According to GGA-PBEsol, CsCl-type AgCd has a density of states within about 0.2 eV of the Fermi energy of 0.246 states/eV per atom, an average electron speed at the Fermi level of 15.60 10⁵ m/s, a Voigt–Reuss–Hill shear modulus of 19.91 GPa, an E_VRH of 55.93 GPa, a C11 of 99.96 GPa and a C12 of 96.43 GPa. At the GGA-PBE level, V3CP [Cmcm] shows a magnetic moment per atom of 0.0 Bohr magnetons per atom. At the GGA-PBE level, Pt4GeSi3 [Pm] (biaxially strained by +2.4% in the (100) plane, cell otherwise fixed) shows a density of states within about 0.2 eV of the Fermi energy of 0.279 states/eV per atom, a strain energy of 19.03 meV atom⁻¹ and a mean in-plane stress (negative in compression) of 7.593 GPa. At the PBE+D3(BJ) level, Ca2BrI3 [P3m1] (using the Pb2BrI3 cell parameters) shows a theoretical band-gap energy of 3.7 eV. According to PBE+D3(BJ), W3MoS2Se6 [Pm] (+3% axial strain in the [010] direction) has a V/N of 20 Å^3/atom. At the PBE+D3(BJ) level, VPtSe4 [P2/m] (using the VPtS4 cell parameters) shows a density of states within about 0.2 eV of the Fermi energy of 0.514 states/eV per atom, a spin polarization near the Fermi level of 53.83 % and a largest local magnetic moment (spin contribution) of 1.251 Bohr magnetons. According to r²SCAN+D4, cubic aluminum monophosphide has a Voigt-Reuss-Hill Poisson ratio ν_VRH of 0.264, a H_V (empirical estimate) of 7.867 GPa, an isotropic aggregate V_P of 8.275 km/s, a transverse acoustic velocity v_T in polycrystalline form of 4.688 km/s and a θ_D from elastic constants of 569.0 K. In experiments on it, the microindentation hardness is 5.5 GPa and the Debye temperature is 687 K (300 K). At the GFN1-xTB (tight binding) level, titanium(IV) oxide-B (+3.6% uniaxial deformation along [010], cell otherwise fixed) shows a strain energy of 9.033 meV atom⁻¹ and a uniaxial stress σ (positive in tension) of 7.134 GPa.